DFT results

r²SCAN ΔSCF on r²SCAN+rVV10 geometries gives a surface Si atom (bonded to 3 O, and to F of the adsorbate; 1.7 Å below the adsorbate-free surface's top heavy atom) beside reacted NF3 (split into FNO (with O from the slab, with no bond to the surface) and 2 × F (on Si)) on dried amorphous SiO2, with strained, exposed Si and 1.4 free OH per nm² (coverage 0.69 per nm²) (remark: its lab check passed, but had no case like this; one small patch, and a learned potential made the glass; the surface is metastable, as it has a lower form; other products may be lower) a Si 2p3/2 core-level binding energy (CLBE, from the surface's pre-adsorption vacuum level, aligned to one measured peak) of 109.48 eV, a Si 2p3/2 chemical shift referenced to the substrate's own Si 2p3/2 line of 0.67 eV, an initial-state term of ΔEB(Si 2p3/2) relative to the substrate line of 0.42 eV and a core-hole screening contribution to the Si 2p3/2 BE shift relative to the substrate signal of 0.25 eV.
ωB97M-V//r²SCAN+rVV10 gives the reaction O-H* + Hf(NEtMe)4 → O-Hf(NEtMe)3* + HNEtMe (first ligand exchange) on hydroxylated monoclinic ZrO2(-111), with 4.5 bridging OH per nm² (1.33 nm² cell) (remark: r2SCAN+rVV10 missed its lab check on barriers; crowded by its periodic images) a barrier height referenced to the adsorbed state of 0.35 eV, a relative energy of the transition state (zero = separated reactants) of -2.05 eV and a backward barrier from the adsorbed products of 1.10 eV.
ωB97M-V//ωB97X-D3(BJ) gives the gas-phase dissociation BCl2(StBu)⁺ → BCl2 + StBu⁺ (rearranged) (remark: not checked against measurements) a D(0 K) of 1.66 eV.
r²SCAN+rVV10 on rev-vdW-DF2 geometries gives an ordered monolayer of the carboxylic acid C11H5F17O2 (R-COOH → RCOO* + ½ H2, R = 1H,1H,2H,2H-perfluorodecyl) on clean molybdenum (110) surface (coverage 2.38 molecules nm⁻², 1 per surface cell) (remark: this kind of calculation missed its lab check; such changes were mostly too negative; a carboxylate has bent over, and binds through its carbon too) a ΔWF upon coating of 0.48 eV.
RPBE//rev-vdW-DF2 gives the dissociation of adsorbed CHOH into adsorbed COH and H on Ni/Si-terminated NiSi(010) (b < a < c setting) an activation energy (Ea) relative to the adsorbed reactant state of 0.91 eV.
LAK on r²SCAN geometries predicts that a hydroxyl's O at interstitial H (charge -1; with two electrons trapped on metals) in low-density amorphous structure of InGaZnO4 at 5.53 grams per cubic centimetre (remark: such values missed their lab check; a learned potential made the glass; some sites may ionize in a larger cell; some sites aren't minima in HSE06; most sites include a lasting rearrangement of the glass; most sites are probably less stable than at charge +1) has a size of the quadrupole coupling C_Q of ¹⁷O (mean over the 3 sites where it's bonded to 3 In) of 5.66 MHz, a mean absolute ¹⁷O NQCC (C_Q) for the 4 sites with a first coordination shell of 1 In and 1 Ga of 6.26 MHz, a size of the quadrupole coupling C_Q of ¹⁷O (mean over the 3 sites where it's bonded to 1 In, 1 Ga and 1 Zn) of 5.79 MHz and a mean absolute ¹⁷O NQCC (C_Q) for the 3 sites with a first coordination shell of 1 In and 1 Zn of 6.02 MHz.
HSE06 hybrid DFT predicts that a Si atom (bonded to 3 N at 1.79 to 1.97 Å; 0.0 Å from the defect's centre; 2.5 Å into the amorphous Si3N4 from the interface) at a Si dangling bond (backed by three N) (charge -1; 2.5 Å into the amorphous Si3N4 from the interface) in a stack of SiO2-covered Si3N4 (model 2) (remark: one small model of the interface) has a ground-state intrinsic atomic orbital charge q_IAO of Si of 0.60 e.
ωB97M-V/SMD//B3LYP-D4 gives the aqueous cleavage of the Si-O bond of Si(OSiH3)2(CH3)-OSiH3 (a cluster model of a low-k organosilicate) by OH⁻ with N(CH3)4⁺ (3 further explicit waters, etchant at 1 mol/L, its parts already together, associative path) (remark: this method missed its lab check) a ΔGRC relative to isolated reactants (T = 25 °C) of 31.7 kJ/mol, a first transition-state free energy referenced to the reactants at infinite separation (silicon–oxygen bond formation, 25 °C) of 53.6 kJ/mol, a G(adduct intermediate) − G(separated reactants) at 25 °C of 14.2 kJ/mol, a G(TS2) − G(separated reactants) for the Si–O bond-breaking step at 25 °C of 30.9 kJ/mol and a product-complex free energy at 25 °C, referenced to the free reactants of -12.0 kJ/mol.
rev-vdW-DF2 predicts that the surface reaction CCHCHCC(C)O_ads → CHCHCC(C)O_ads + C_ads over Ir(211) (remark: this method missed its lab check) has an activation energy (Ea) relative to the adsorbed reactant state of 1.22 eV.
r2SCAN meta-GGA predicts that an H atom (neighbours Zn at 1.60 Å (which has 3 O), In at 2.18 Å (5 O); nearest O at 2.60 and 2.85 Å) at an O vacancy holding one H (charge +1; as H on metal; the missing O was bonded to 2 In, 1 Ga and 1 Zn; nearest metals Zn at 1.9 Å, In at 2.2 Å, Ga at 2.4 Å, In at 2.6 Å and Zn at 3.1 Å) in amorphous mixed oxide of indium, gallium and zinc in the atomic proportions 2:1:2 (remark: such values missed their lab check, which had only other elements; a learned potential made the glass) has a C_Q (e²qQ/h) of ²H of 0.065 MHz and a η (EFG) of 0.12.
r²SCAN ΔSCF on r²SCAN+rVV10 geometries gives an O atom (bonded to Mo, and to Si of the surface) of intact adsorbed MoO2Cl2 on (2×1)-reconstructed Si(100) surface with each dimer atom capped by one F (at a coverage of 0.85/nm²) (remark: not checked against measurements; a bond of the surface opens; less sure, as electrons probably drifted into a level that the hole pulls down) a ΔBE(O 1s) vs. O bonded to Mo in MoO2Cl2(g) of -1.55 eV and an O 1s BE shift due to final-state effects, referenced to O bound to Mo in MoO2Cl2 vapor of -1.84 eV.
LDA on rescaled PBEsol geometries predicts that a (113) slab of NiSi2 (CaF2 type, unreconstructed, vicinal of (111), intact Si-Ni-Si terrace layer, 2nd lowest-energy edge (PBEsol, midpoint μ), min. CN = 5 at Si, ΔN_Si = +1 per period vs. bulk + terraces) (remark: not checked against measurements) has a work function φ of 4.88 eV.
r²SCAN with semicore states gives an In atom (bonded to 5 O at 2.06 to 2.38 Å) in amorphous mixed oxide of indium, gallium and zinc in the atomic proportions 4:2:3 (pristine, quenched model 4) (remark: such values missed their lab check, which had only other elements; a learned potential made the glass) a quadrupole coupling constant C_Q of ¹¹⁵In of 95 MHz.
PBEsol on HSE06 geometries gives a v_Hf-H_i pair in HfSiO4 in I41/amd, tetragonal (charge 0, spin 1/2, about C1 symmetry, nucleus: O with 1 Si at 1.70 Å and 1 Hf at 2.40 Å, with the most spin) (remark: this charge is never the stable one) an isotropic hyperfine parameter a for ¹⁷O of -17.3 MHz, an anisotropic part b of the ¹⁷O hyperfine interaction (A∥ = a_iso + 2b) of -90.7 MHz, an e²qQ/h for ¹⁷O of -9.23 MHz and a Voronoi atomic spin population ρ of 0.624 electrons.
LAK predicts that CdI2-type PdTe2 (crystal structure from r2SCAN) (remark: without dispersion, so weakly bound layers or chains may lie too far apart) has a ballistic conductance per unit area across the (0001) plane of 0.531 ×10¹⁵ S/m², a ballistic conductance per unit area across the (10-10) plane of 0.551 ×10¹⁵ S/m², a ballistic conductance per unit area across the (11-20) plane of 0.556 ×10¹⁵ S/m² and a ballistic conductance per unit area across the (10-11) plane of 0.539 ×10¹⁵ S/m².
transition-state theory on optB88-vdW//r²SCAN+rVV10 predicts that the reaction C2H3O2* + H2 → AcOH + H* at a full inhibitor layer of acetic acid (bound by AcOH → C2H3O2* + ½ H2; 6.7 per nm²) on pristine Cu(111) (A = 1.48 nm², P = 10 Pa) (remark: r2SCAN+rVV10 missed its lab check on layers' densities and losses; a higher saddle may lie on the way; other bonds change too) has an Arrhenius activation energy Ea with the adsorbed state as initial state, T = 250 °C of 0.77 eV, a log10 k_fwd (k_fwd in s⁻¹, adsorbed reactant) at 250 °C of 4.2, a decadic logarithm of the reverse reaction rate constant, k in s⁻¹, at 250 °C of 8.2 and a log10 of the reaction probability at 250 °C of -10.4.
binary-encounter-Bethe (BEB) theory on Hartree-Fock orbitals with an ωB97M-V threshold gives gaseous Cu(nacnac)(CO) (name: carbonyl(N,N'-dimethyl-2,4-pentanediiminato)copper) (remark: not checked against measurements; Hartree-Fock's electronic state may differ from DFT's) a total ionisation cross section σ_ion for 50 eV electrons of 23.1 Å², a total ionisation cross section σ_ion for 70 eV electrons of 25.3 Å², a total ionisation cross section σ_ion for 100 eV electrons of 25.5 Å², a total ionisation cross section σ_ion for 200 eV electrons of 21.5 Å², a total ionisation cross section σ_ion for 500 eV electrons of 13.4 Å² and a total ionisation cross section σ_ion for 1000 eV electrons of 8.35 Å².
PBEsol on r²SCAN geometries gives Ir substituting for Hf in amorphous Hf41Si11N48 (sample mean, one value per site) (remark: not checked against measurements; a learned potential made the glass) a formation energy of the substitutional atom, bulk Ir and Hf references of 2.99 eV.
HSE06 on r²SCAN geometries gives an O atom (bonded to 3 In; 3.01 Å from the defect) at an O vacancy holding one H (charge -1; as H on metal; the missing O was bonded to 3 In; nearest metals In at 1.9 Å, In at 2.0 Å, In at 2.4 Å, In at 2.7 Å and Zn at 4.0 Å) in amorphous In-Zn oxide (In:Zn = 5:1) (remark: such values missed their lab check; a learned potential made the glass; the structure isn't a minimum in HSE06; it may ionize in a larger cell; metals trap two of the electrons, and in HSE06 such forms are almost never as stable as charge +1) a ¹⁷O NMR quadrupolar coupling parameter C_Q of 4.54 MHz.
PBEsol on r²SCAN geometries predicts that W substituting for Ta in amorphous Ir45Ta55 (sample mean, one value per site) (remark: the same calculation in r2SCAN missed its lab check; a learned potential made the glass; only 2 sites gave a value; sites were chosen for an easy hop of the host's atom) has a vacancy-hop activation energy relative to Ta self-diffusion (migration barrier difference minus binding energy) of 1.01 eV.
r²SCAN-D4/SMD//B3LYP-D4 gives the reaction of NH3 with Si(OH)2(OSiH3)2 in water to give Si(OH)2(NH2)(OSiH3) and SiH3(OH) (in pure water, 1 M undissociated molecules, continuum solvation only) (remark: checked against only a few measurements) a free-energy change ΔG from reactants to products at 25 °C of 51.8 kJ/mol.
HSE06 on r²SCAN geometries predicts that an In atom (bonded to 5 O and 1 H; to 6 O without the defect; 2.36 Å from the defect) at an O vacancy holding two H (charge +2; as one H on metal and a hydroxyl; the missing O was bonded to 4 In; nearest metals In at 2.0 Å, In at 2.1 Å, In at 2.4 Å, In at 2.6 Å and In at 3.5 Å) in a-InZnO (In:Zn = 1:1) (remark: such values missed their lab check, which had only other elements; a learned potential made the glass) has a quadrupole coupling constant C_Q of ¹¹⁵In of 245 MHz.
optB88-vdW//rev-vdW-DF2 gives AlHCl* dissociation to AlCl* + H* on the (110) face of the γ phase of TiAl, Al-terminated (remark: the same calculation in rev-vdW-DF2 missed its lab check; no saddle was found on the path) an Ea along the proposed path (from the adsorbed reactant) of 0.10 eV.
HSE06 hybrid DFT predicts that substitutional N on the O site in amorphous Ga-Zn-O (Ga:Zn = 1:5) (site: O, original coordination: 2 Zn (1.88, 1.90 Å) + 1 Ga (1.98 Å), Fermi level: CBM, reference states: ½N2 and ½O2) (remark: a learned potential made the glass; not checked against measurements, and a related check on crystals missed; a single hole may be bound too weakly; one site in one model) has a defect formation energy, q = 0 of 4.66 eV.
ωB97M-V//PBE0-D3(BJ) gives the gas-phase reaction TeH(SiMe3) → Te + SiHMe3 (remark: not checked against measurements; spin-orbit coupling is treated only roughly) a reaction enthalpy ΔHr at T = 298 K of 160.8 kJ/mol, a free energy change ΔG for the reaction at 298 K, 1 bar of 129 kJ/mol, a free energy change ΔG for the reaction at 500 K, 1 bar of 107 kJ/mol and a free energy change ΔG for the reaction at 700 K, 1 bar of 86 kJ/mol.
r²SCAN-D4/SMD//B3LYP-D4 predicts that the aqueous oxidation of the Ge-Ge bond of GeH2(GeH3)-GeH3 (a cluster model of germanium) by H2O2 with HF (+3 explicit H2O, [preassociated etchant] = 1 M, one-step oxidation) (remark: this method missed its lab check; the change with temperature is unreliable; B3LYP-D4 and ωB97M-V disagree, so the saddle may be misplaced; ωB97M-V's barriers for Ge and SiGe are far above those from measured etch rates) has a common logarithm of the transition-state theory (TST) rate per bond per second with 1 molar pre-associated etchant at 80 °C of -4.5.
ωB97M-V/SMD//B3LYP-D4 gives the fifth intermediate in the aqueous cleavage of the Si-N bond of Si(NH2)3-N(SiH3)2 (a cluster model of silicon nitride) by H3PO4 (3 further explicit waters, etchant at 1 mol/L, associative path; at this point: adduct) a bond order (Wiberg) of the Si–N linkage to the departing fragment of 0.44, a partial charge on the central Si from IAO population analysis of 1.72 e and an IAO-derived partial atomic charge on the N being displaced of -1.09 e.
CCSD(T)//ωB97X-D3(BJ) gives the gas-phase dissociative electron attachment e⁻ + GeH3Me → GeH3 + CH3⁻ (remark: not checked against measurements) a thermochemical threshold Eth(0 K) of 3.27 eV.
r2SCAN meta-GGA gives the Li vacancy on Al/Li-terminated L12 Al3Li(111) (top atoms shifted to the lowest form found in the cut's own cell) (remark: not checked against measurements; its lowest form is Al vacancy plus Al on Li's site; this form of the face wouldn't be stable in equilibrium) an effective formation energy at 300 °C relative to the stoichiometric bulk crystal of 0.56 eV.
transition-state theory on optB88-vdW//r²SCAN+rVV10 predicts that the reaction Mo(C6H6)2 → C12H11Mo* + H* (by C-H scission) on Cu2O(100) with 5.6 bridging OH/nm² (model of native copper oxide) (A = 1.43 nm², P = 10 Pa) (remark: r2SCAN+rVV10 missed its lab check on sticking probabilities; a lower path may exist) has an Arrhenius activation energy Ea with the adsorbed state as initial state, T = 250 °C of 1.51 eV, a log10 k_fwd (k_fwd in s⁻¹, adsorbed reactant) at 250 °C of -1.5 and a decadic logarithm of the reverse reaction rate constant, k in s⁻¹, at 250 °C of -1.7.
r²SCAN+rVV10 gives rutile-structured TiO2 with 2 aluminum substituted for titanium and 1 missing oxygen atom per 8 formula units ((101) epilayer commensurately strained on MoO2, most stable atomic arrangement identified, sp. gr. P1) (remark: not checked against measurements) a strain energy with respect to the stress-free structure of 138.2 meV per formula unit, a mean in-plane stress (positive for tension) of 12.3 GPa, a basal-parameter misfit strain imposed on the film plane (+ tensile, − compressive) of 6.94 % and an in-plane epitaxial strain applied through c (positive for tension) of -5.85 %.
r²SCAN + T-matrix and Boltzmann transport predicts that the Ag_In defect in cubic In2O3 (In position of site symmetry C2, charge state 0, defect density 1E20/cm³) (remark: this method missed its lab check; the change in the bonds probably reaches beyond the atoms calculated) has a κL (300 K, defect mass perturbation only) of 13.4 W/(m·K) and a lattice thermal conductivity at room temperature with defect scattering from force-constant changes only of 12.7 W/(m·K).